## Au2In3Ga9 [Immm]
r²SCAN results
reflectance (450 nm): 81 %
reflectance (550 nm): 81 %
reflectance (633 nm): 80 %
reflectance (650 nm): 80 %

## BiCu3Pd4 [P4/mmm, #123]
r²SCAN results
elastic constant (C11): 204 GPa
elastic constant (C12): 109 GPa
elastic constant (C13): 138 GPa
elastic constant (C33): 174 GPa
elastic constant (C44): 60.7 GPa
elastic constant (C66): 42.7 GPa

## BaSrGa3 [Cmcm]
r²SCAN results
interband ε2 (3 eV): 9.8
interband ε2 (5 eV): 5.2

## Li3YBi2 [P-3m1]
r²SCAN results
nearest neighbours (Li–Bi): 2.78 Å
nearest neighbours (Li–Li): 2.89 Å
nearest neighbours (Y–Bi): 3.23 Å